Simulation summary

DFT (r2SCAN) run on Ir in Fm-3m, (111)[11-2] shear at a constant hydrostatic pressure of 4 GPa, other stress components relaxed, stress and strain relative to the hydrostatic state finished: change in volume when sheared to 1.4% strain = 0.0 %, change in volume when sheared to 3.5% strain = 0.1 %, change in volume when sheared to 7% strain = 0.3 %, change in volume when sheared to 10.5% strain = 0.6 %
DFT (r2SCAN) run on Ta in Im-3m, relaxed [111] tensile loading at a fixed hydrostatic pressure of 8 GPa, with the pressurized crystal as the stress and strain reference (remark: past the first instability in r2SCAN) finished: volume change at 22.5% tensile strain = 7.5 %, volume change at 25% tensile strain = 8.7 %, volume change at 27.5% tensile strain = 9.8 %, volume change at 30% tensile strain = 10.9 %, volume change at 32.5% tensile strain = 11.9 %, volume change at 35% tensile strain = 12.9 %
DFT (r2SCAN) run on AlN in P6_3mc, ordered substitutional alloy with B occupying 1/6 of the Al sites, WZ structure, P31m Al5BN6 cell, charge state q = 0, tension ∥ [0001], other σij = 0 finished: volume change at 1% tensile strain = 0.6 %, volume change at 2.5% tensile strain = 1.6 %, volume change at 5% tensile strain = 3.3 %, volume change at 6.2% tensile strain = 4.2 %, volume change at 7.5% tensile strain = 5.2 %, volume change at 8.1% tensile strain = 5.6 %
DFT (r2SCAN) run on Si in Fd-3m, ordered alloy with Ge on 1 of 32 Si sites, neutral Si31Ge cell of symmetry I-43m, in tension along [111], other stresses relaxed finished: volume change at 1% tensile strain = 0.7 %, volume change at 2.5% tensile strain = 1.7 %, volume change at 5% tensile strain = 3.5 %, volume change at 7.5% tensile strain = 5.3 %, volume change at 10% tensile strain = 7.3 %, volume change at 12.5% tensile strain = 9.5 %